Q: What does r2SCAN+rVV10 give for the reaction Cu(acac)2 → Cu(acac)* + acac* (dissociative adsorption) on Co(0001) clean surface (periodic surface cell, 0.84 nm²) (remark: crowded by its periodic images; the saddle covers only a later part of the step)?
A: The Bader charge of the reacting Co atom at the transition state is 0.28 e and the Bader charge of the reacting Cu atom at the transition state is 0.62 e.